First-principles data

We ran ωB97M-V//r2SCAN+rVV10 with a CCSD(T) cluster correction on the etch step (*O)3Si(OH) + HCl(g) → (*O)3SiCl + H2O(g) (HCl replacing OH) on α-cristobalite SiO2(101) with 4.9 single silanols per nm² (1.63 nm² cell) (remark: not checked against measurements) and found that its adsorption energy before reaction (negative if bound) is -0.31 eV, its reaction energy (from the separated reactants to the separated products) is 0.32 eV, its reaction energy (from the separated reactants to the adsorbed products, before desorption) is -0.04 eV and its desorption energy of the gaseous product is 0.36 eV.
We ran ωB97M-V//r2SCAN+rVV10 on the reaction O-H* + Hf(NMe2)4 → O-Hf(NMe2)3* + HNMe2 (first ligand exchange) on hydroxylated hexagonal La2O3(0001) at a coverage of 10.0 OH per nm² (periodic surface cell, 1.20 nm²) (remark: not checked against measurements) and found that its adsorption energy before reaction (negative if bound) is -2.15 eV, its reaction energy (from the separated reactants to the separated products) is -1.41 eV, its reaction energy (from the separated reactants to the separated products, at the best site found) is -2.54 eV, its reaction energy (from the separated reactants to the adsorbed products, before desorption) is -2.08 eV and its desorption energy of the gaseous product is 0.67 eV.
We ran r2SCAN+rVV10 on the reaction GaCl3(g) + H* → GaCl2* + HCl(g) (exchange with a surface group; the molecule's Cl atom bonds to the surface group's H atom, and the rest of the molecule stays on the surface) at a surface Ga atom on GaN (0001) face covered with adsorbed hydrogen (θ_H = 0.75 ML, cell area 1.05 nm²) (remark: not checked against measurements) and found that its adsorption energy before reaction (negative if bound) is -1.68 eV, its reaction energy (from the separated reactants to the separated products) is -0.95 eV, its reaction energy (from the separated reactants to the adsorbed products, before desorption) is -1.23 eV and its desorption energy of the gaseous product is 0.28 eV.
When the etch step (*Ge)2GeF2 + HF(g) → (*Ge)GeF3 + *GeH (HF breaking the Ge-Ge back bond; once the site has reacted with 1 F2) on Si0.5Ge0.5(100)-(2×1) with its dimer atoms each bearing one F (1.22 nm^2 surface supercell) is calculated with HSE06-D3(BJ)//r2SCAN+rVV10 (remark: not checked against measurements; one random arrangement of the alloy), the adsorption energy before reaction (negative if bound) is -0.43 eV and the reaction energy (from the separated reactants to the product) is 0.13 eV.